First-principles data

r2SCAN meta-GGA predicts that the (001) facet of Y2Sc4Ge3O2 [#139] (Y termination above Ge) has an E_surf of 0.86 J/m^2.
r2SCAN meta-GGA gives the (101) surface of NbO2 [I41/amd] (ending in O over NbO) a WF of 4.09 eV.
r2SCAN+rVV10 gives the (010) facet of K2SnBi [#57] (K termination above Bi) a WF of 1.69 eV.
r2SCAN with HSE06 band edges gives H_O in ZnInGaO4 [#160] (site 3a at 0 0 0.36, in the growth that favours it most) (remark: further charges may be stable) a formation energy (charge +1, Fermi level at VBM) of -1.51 eV and a formation energy (charge 0, Fermi level at VBM) of 1.47 eV.
r2SCAN meta-GGA predicts that the (0001) facet of Sc5Ge3 [#193] (Sc3Ge3 termination above 2 Sc and, on the other side, 2 Sc termination above Sc3Ge3) has a mean surface energy γ of 1.40 J/m^2 and a directionally averaged mean tensile surface stress f of 0.3 N/m.
HSE06 hybrid DFT gives an Er-for-Cu substitution in Al2 Cu2 Se1 Te3 [C2, monoclinic] (remark: further charges may be stable; 4f levels left out) a (0/+2) defect level above the top of the valence band of 0.98 eV, a (0/+2) defect level below the bottom of the conduction band of 1.06 eV, a (-2/0) defect level above the top of the valence band of 1.91 eV and a (-2/0) defect level below the bottom of the conduction band of 0.13 eV.
HSE06 hybrid DFT gives the (10-2) facet of Na2Zn2O3 [#14] (Na termination above Zn, from the bulk band edges) a valence band maximum below the vacuum level of 4.55 eV.
r2SCAN+rVV10 predicts that the (30-1) facet of ordered Mg0.5Cd0.5Te0.25Se0.75 [#5] (Mg2Cd2TeSe3 termination above Mg2Cd2TeSe3, from the bulk band edges) has a valence band maximum below the vacuum level of 6.13 eV.
DD-RSH-CAM gives N_O in CsK2Ho(PO4)2 [#164] (site 6i at 0.18 0.82 0.66) (remark: 4f levels left out) a (0/+1) defect level above the top of the valence band of 2.99 eV, a donor ionization energy (0/+1) of 6.29 eV, an acceptor ionization energy (-1/0) of 4.62 eV and a (-1/0) defect level below the bottom of the conduction band of 4.66 eV.
r2SCAN with HSE06 band edges predicts that Zn vacancy in LiNbO3-type ZnSnO3 [R3c] (remark: further charges may be stable) has a no. of unpaired electrons for defect charge +3 of 1, a no. of unpaired electrons for defect charge +2 of 2, a no. of unpaired electrons for defect charge -1 of 1 and a no. of unpaired electrons for defect charge -2 of 0.00.
HSE06 hybrid DFT gives Bi on Ge's site next to interstitial O in diamond-cubic Ge [Fd-3m] (remark: the host may rearrange around Bi_Ge–O_i(-1); shallow levels aren't counted) a q_min (most negative stable charge) of -1 e.
r2SCAN meta-GGA gives the (001) facet of YZr4O9 [#1] (YO termination above O, Zr and 2 O, from the bulk band edges) a valence band maximum below the vacuum level of 3.38 eV.
r2SCAN+U gives a random alloy of Ta2V0.75Fe0.25O6 [P42/mnm] a mean atomic volume of 11.6 A^3/atom.
HSE06 hybrid DFT gives the (112) facet of AgCuCdSiS4 [#82] (S termination above 2 S, from the bulk band edges) an electron affinity of 4.42 eV.
r2SCAN meta-GGA predicts that the (10-1) facet of Y5ZrN6 [#12] (N termination above Y5ZrN4) has a WF of 1.88 eV.
r2SCAN with HSE06 band edges predicts that Ti on Si's site in gamma-Si3N4 [Fd-3m] (site 8a at 0.12 0.12 0.12) has a zero-phonon line for hole capture in charge state -1 of 4.32 eV, a relaxation energy E_rel (hole capture, initial charge -1) of 0.72 eV, an average phonon energy for hole capture in charge state -1 of 109 meV, a lower bound to the Huang-Rhys S factor for hole capture at a centre in charge state -1 of 6.6, a classical barrier for nonradiative hole capture in charge state -1 of 4.50 eV and a luminescence band maximum for radiative capture of a hole by the defect with charge -1 of 3.60 eV.
r2SCAN+rVV10 gives the (110) facet of C6H12Cl2GeSe2 [#36] (H termination above Ge, from the bulk band edges) an electron affinity of 2.18 eV.
r2SCAN+rVV10 predicts that the (210) facet of ordered AlSb0.25As0.75 [#215] (half a layer of SbAs termination above Al) has a perpendicular relaxation of the outermost antimony atoms away from the slab's central plane of -0.05 angstrom and a perpendicular relaxation of the outermost arsenic atoms away from the slab's central plane of 0.15 angstrom.
r2SCAN meta-GGA predicts that the (101) facet of YRhGe [#62] (Y2Ge termination above Rh) has an isotropic part of the surface stress tensor (positive for tension) of 0.9 N/m.
r2SCAN meta-GGA gives a randomly substituted solid solution of Cu2CdSiSe2S2 [#31] an average Cu–Se nearest-neighbor distance of 2.43 angstrom, an average Cu–S nearest-neighbor distance of 2.30 angstrom, an average Cd–Se nearest-neighbor distance of 2.65 angstrom, an average Cd–S nearest-neighbor distance of 2.57 angstrom, an average Si–Se nearest-neighbor distance of 2.29 angstrom and an average Si–S nearest-neighbor distance of 2.16 angstrom.
r2SCAN meta-GGA predicts that the (100) facet of Ba3Ga4O9 [#2] (O termination above Ba, Ba, O and O, from the bulk band edges) has a valence band maximum below the vacuum level of 5.04 eV.
r2SCAN+rVV10 predicts that PtNb8S20 [#12] has a total magnetic moment per atom of 0.00 μB per atom.
r2SCAN meta-GGA predicts that the (100) facet of NiCoCr4S8 [#216] (Ni termination above Cr2S4 and, on the other side, Cr2S4 termination above Co, Cr2S4 and Ni) has a mean surface energy γ of 0.78 J/m^2 and a directionally averaged mean tensile surface stress f of 0.1 N/m.
r2SCAN+rVV10 with HSE06 band edges gives V_S in SrIn2S4 [#70] (site 32h at 0.0 0.09 0.5) (remark: further charges may be stable) a no. of unpaired electrons for defect charge +2 of 0.00, a no. of unpaired electrons for defect charge 0 of 0.00 and a no. of unpaired electrons for defect charge -1 of 1.
HSE06 hybrid DFT gives Al on Hf's site next to a vacancy of O in HfO2 [Pca21] (remark: the host may rearrange around Al_Hf(+1)) a complex binding energy (energy released on pairing) for Fermi level at the host's own trapped hole's level of 0.69 eV.
r2SCAN with HSE06 band edges gives V_Sb in La3SbO3 [#12] an emission FWHM at room temperature for electron capture in charge state +2 of 0.29 eV.
r2SCAN with HSE06 band edges gives tetragonal SrZrO3 (remark: The perfect crystal gains by a distortion that a defect or a carrier set off in another calculation, so it is probably unstable at 0 K, and these numbers are for the undistorted form) a p-type limit of EF − EV of 1.07 eV.
r2SCAN+rVV10 predicts that MnSeS [#12] has an exfoliation energy normalised by in-plane area of 18.6 meV Å⁻², an energy of exfoliation of 64 meV/atom, an exfoliation energy for a more favorable stacking order of 19.5 meV Å⁻² and a monolayer ionization potential of 5.40 eV.
r2SCAN with HSE06 band edges gives Zr_Bi in BiSnSbO6 [#149] (in the growth that favours it most) a formation energy (charge +1, Fermi level at VBM) of -0.67 eV and a formation energy (charge -1, Fermi level at VBM) of 5.10 eV.
r2SCAN+rVV10 with HSE06 band edges gives ordered MoSe1.5S0.5 [#156] a p-type limit of EF − EV of -1.36 eV and an EC − EF at the n-type dopability limit of -1.08 eV.
r2SCAN meta-GGA predicts that the (001) facet of ScPt2Si [#63] (half a layer of ScSi termination above Pt) has a perpendicular relaxation of the outermost scandium atoms away from the slab's central plane of -0.46 angstrom and a perpendicular relaxation of the outermost silicon atoms away from the slab's central plane of -0.47 angstrom.
HSE06 hybrid DFT predicts that the (100) facet of Cs2PdI2Br4 [#139] (2 Br termination above Cs2PdI2, from the bulk band edges) has a valence band maximum below the vacuum level of 6.98 eV.